First-principles data

| crystal | symmetry | case | method | remark | result |
|---|---|---|---|---|---|
| amorphous HfO2 with 6.7 OH per nm² | - | reaction C2H2N3* + H* → triazole at a full inhibitor layer of 1,2,4-triazole (bound by triazole + OH* → C2H2N3* + H2O; 4.2 per nm²), 1.19 nm² cell | transition-state theory on ωB97M-V//r2SCAN+rVV10 | r2SCAN+rVV10 missed its lab check on layers' densities and losses; one patch of a glass that a learned potential made; other bonds change too; the loss may only thin the layer | log10 of the net rate per site in s⁻¹, ignoring competing reactions (150 °C) -6.1; log10 of the net rate per site in s⁻¹, ignoring competing reactions (250 °C) -1.4; log10 of the net rate per site in s⁻¹, ignoring competing reactions (350 °C) 1.7; log10 of the net rate per site in s⁻¹, ignoring competing reactions (450 °C) 3.9 |
| RuCp2 adsorbed on bare β-Ga2O3(010) | - | coverage 0.73 per nm², intact | RPBE-D3//r2SCAN+rVV10 | not checked against measurements; the surface is metastable, as it has a lower form | adsorption energy (negative if bound) -0.95 eV |
| amorphous Al$_2$O$_3$ with 7.2 OH per 100 Å² of surface | - | reaction O-[C4H12NSi]* + WF6 → O-WF5* + [C4H12NSi]F at a full inhibitor layer of bis(dimethylamino)dimethylsilane (bound by SiMe2(NMe2)2 + H* → SiC4H12N* + C2H7N; 1.8 per nm²), less one molecule per cell,, lateral cell area 1.11 nm², under 10 Pa of gas | transition-state theory on optB88-vdW//r2SCAN+rVV10 | not checked against measurements; an unconfirmed saddle; one patch of a glass that a learned potential made; other bonds change too; the slab has a lower form; with estimated vibrations | log10 of the net rate per site in s⁻¹, ignoring competing reactions (250 °C) 1.0; log10 of the net rate per site in s⁻¹, ignoring competing reactions (400 °C) 0.5; log10 of the net rate per site in s⁻¹, ignoring competing reactions (550 °C) 0.2 |
| w-Zn$_{0.500}$Mg$_{0.500}$O with a 180° domain wall on (21-30) | - | array of kinks spaced 2.5 cells apart on an IDB*, wall moves as the kinks move, one random distribution of the atoms over 216 sites | HSE06 on r2SCAN+rVV10 geometries | not checked against measurements | wall energy 143 mJ/m² |
| β-Si3N4 | P63/m | C on Si's site next to Mg on Si's site, charge -2, C1 symmetry, further mode above the host's phonon bands: the 2nd highest of 2, largest on an N with 2 Si and 1 Mg as neighbours | r²SCAN | further local modes may be missing | harmonic wavenumber 1177 cm-1 |
| rutile O$_2$Sn | P4$_2$/mnm | $\mathrm{In_{Sn}}$ | DD-RSH-CAM | a lower state may be missing; the carriers may be the host's own; a charge may not be stable; a further charge may be stable; this method missed its lab check | highest stable charge 1 e |
| freestanding (101)-oriented Hf$_{0.5}$Zr$_{0.5}$O$_2$ thin film 12 cation layers thick, cut from the ferroelectric orthorhombic Pca2_1 phase | - | polar axis along c, alternating Hf and Zr planes, clean surfaces | r2SCAN+rVV10 | not checked against measurements; it may have no barrier to the lower form; only metastable | mean bond length in cation layer 7 (counted from the polarization's positive face) 2.127 Å; mean bond length in cation layer 8 (counted from the polarization's positive face) 2.125 Å; mean bond length in cation layer 9 (counted from the polarization's positive face) 2.122 Å; mean bond length in cation layer 10 (counted from the polarization's positive face) 2.130 Å; mean bond length in cation layer 11 (counted from the polarization's positive face) 2.107 Å; mean bond length in cation layer 12 (counted from the polarization's positive face) 2.060 Å |
| sublimation In2(C6H14NO)2(Me)4(s) → In2(C6H14NO)2(Me)4(g) (C6H14NO has SMILES CNCC(C)(C)C[O-]) | - | molecular crystal, space group P21/c, Z = 2 in the primitive cell, hypothetical structure based on the Al analogue | rev-vdW-DF2 | this method missed its lab check on differences between like compounds; this functional's sublimation energies depend on the pseudopotentials | static sublimation energy (no vibrations) 137.5 kJ/mol; sublimation enthalpy at 298 K (estimated as the static energy minus 2RT) 132.5 kJ/mol; energy to separate the crystal into unrelaxed molecules 145.5 kJ/mol; energy change of a free molecule on relaxing from its shape in the crystal -8.1 kJ/mol |
| P in hcp Ru at the symmetric tilt grain boundary with boundary plane (11-24) and rotation axis [1-100] | - | solute coverage of one atom per 0.65 nm² | RPBE | only its sign in r2SCAN was checked against measurements | Rice-Wang change in the work of separation per solute atom (negative if embrittling) (solute at its most stable site on either fracture surface) -1.07 eV |
| O vacancy near the amorphous Al$_2$O$_3$/amorphous InGaZnO$_4$ interface | - | a-Al$_2$O$_3$ side, 4.2 Å from interface 2, site with 3 Al nearest neighbors | HSE06 | one site in one model; one charge is only metastable; not converged with the cell's size; a lower structure may be missing; this method missed its lab check | transition level above valence band of amorphous Al2O3 (+2/0) 4.42 eV; transition level below conduction band of amorphous Al2O3 (+2/0) 1.02 eV |
| Pca2_1 Hf$_{0.5}$Zr$_{0.5}$O$_2$(001) ferroelectric capacitor with Si-terminated WSi$_2$(001) electrodes under short-circuit boundary conditions | - | 8 cation planes thick, ordered alloy, tetragonal WSi2 strained to fit the film, abrupt single-domain model, polarization counted from cubic fluorite, polarized from bottom to top, with one O moved from the film's outermost layer into the electrode at the bottom interface, one per 53 Å², neutral cell | r2SCAN+rVV10 | not checked against measurements | distance from the emptied site to the nearest W (after relaxation) 2.33 Å; distance from the emptied site to the nearest Si (after relaxation) 2.15 Å; distance from the emptied site to the nearest O (after relaxation) 2.46 Å; distance from the emptied site to the nearest Hf (after relaxation) 2.35 Å; distance from the moved O to the nearest W (after relaxation) 2.11 Å; distance from the moved O to the nearest Si (after relaxation) 1.81 Å |
| gas-phase reaction SiMe3(NEt2) + H2O → SiMe2(NEt2)(OH) + CH4 | - | - | ωB97M(2)//PBE0-D3(BJ) | - | reaction enthalpy at 298 K -113.2 kJ/mol |
| Mo | Im-3m | unsupported 2.23-nm-thick nanosheet with (110) faces, made, 10-atomic-layer-thick film | PBEsol on rescaled r2SCAN geometries | - | density of states at the Fermi level 0.703 states/(eV atom) |
| Al(Me-amd)I adsorbed on Al/Rh-terminated RhAl(110) | - | Me-amd: N,N'-dimethylacetamidinate | r2SCAN+rVV10//rev-vdW-DF2 | the same calculation in rev-vdW-DF2 missed its lab check; a pose with a barely broken bond is lower; some starts fell apart, so it may be short-lived | formation energy (against Al(s), CH4(g), NH3(g), HI(g) and H2(g)) 0.29 eV |
| amorphous InGaZnO4 (cooled at 270 K/ps) | - | O atom (bonded to 3 In and 1 Ga at 1.82 to 2.24 Å), defect-free, quenched sample 7 | r²SCAN | such values missed their lab check; a learned potential made the glass | quadrupole coupling C_Q of ¹⁷O -2.65 MHz; field-gradient asymmetry η 0.36 |
| gas-phase dissociation CF3CF=CH2 → CF3 + CH2=CF | - | parent molecule: 2,3,3,3-tetrafluoropropene | B2GP-PLYP-D3(BJ)//ωB97X-D3(BJ) | not checked against measurements | bond dissociation energy at 0 K 4.50 eV |